Formula  Space group  experiment  Functional  Result
NiSr2AsO6  Fm-3m  -  r2SCAN+U  magnetic polarization J 0.30 T; spin polarization at the Fermi level -100 %
TcPbO4  P21/c  -  DFT-r2SCAN  magnetic polarization J 0.13 T; spin polarization at the Fermi level 100 %
potassium tetrachloromanganate(II) (K2MnCl4)  P21/c  -  r2SCAN+U+rVV10  magnetic polarization J 0.29 T
ZnIrFe2  P4/mmm  -  DFT-r2SCAN  magnetic polarization J 1.45 T; spin polarization at the Fermi level -30 %
Cu2AcSrF8  I-4  -  DFT-r2SCAN  magnetic polarization J 0.063 T; spin polarization at the Fermi level -100 %
tetragonal Fe3B  I-4  saturation magnetisation = 1.61 T (tetragonal, 298 K)  DFT-r2SCAN  magnetic polarization J 2.15 T; spin polarization at the Fermi level -33 %
Ga8Mn4Sc  I4/mmm  -  DFT-r2SCAN  magnetic polarization J 0.60 T; spin polarization at the Fermi level -37 %
Sr2Mn12As7  P-6  -  DFT-r2SCAN  magnetic polarization J 0.025 T; spin polarization at the Fermi level 8 %
Cr3KO5  C2/m  -  r2SCAN+U  magnetic polarization J 0.34 T
MnHf3B7  Cmcm  -  DFT-r2SCAN  magnetic polarization J 0.18 T; spin polarization at the Fermi level 20 %
Rb3Y2NpTe6  C2/m  -  r2SCAN+rVV10  magnetic polarization J 0.10 T
V2Ni8B  Immm  -  DFT-r2SCAN  magnetic polarization J 0.037 T; spin polarization at the Fermi level 17 %
Au2Pd5V  Pbam  -  DFT-r2SCAN  magnetic polarization J 0.19 T; spin polarization at the Fermi level 47 %
Ca6As2NS  P21/c  -  DFT-r2SCAN  magnetic polarization J 0.048 T; spin polarization at the Fermi level 96 %
Np2PaLi3Te6  C2/m  -  r2SCAN+rVV10  magnetic polarization J 0.33 T; spin polarization at the Fermi level 98 %
MnAg4Se4  I-42m  -  DFT-r2SCAN  magnetic polarization J 0.18 T; spin polarization at the Fermi level 43 %
Fe4ScB4  P21/m  -  DFT-r2SCAN  magnetic polarization J 0.48 T; spin polarization at the Fermi level -33 %
Al2NiY6  P-62m  -  DFT-r2SCAN  magnetic polarization J 0.15 T; spin polarization at the Fermi level 53 %
Pu3CdK2O12  P2/c  -  DFT-r2SCAN  magnetic polarization J 0.16 T
Pu2PaCs3Se6  C2/m  -  r2SCAN+rVV10  magnetic polarization J 0.35 T; spin polarization at the Fermi level 100 %
CuAg4F6  P4/mnc  -  DFT-r2SCAN  magnetic polarization J 0.077 T
NbVO4  I41md  -  r2SCAN+U  magnetic polarization J 0.35 T
Y3AuAl3  C2/m  -  DFT-r2SCAN  magnetic polarization J 0.035 T; spin polarization at the Fermi level 23 %
RhBaOF4  Pbcm  -  DFT-r2SCAN  magnetic polarization J 0.12 T; spin polarization at the Fermi level -98 %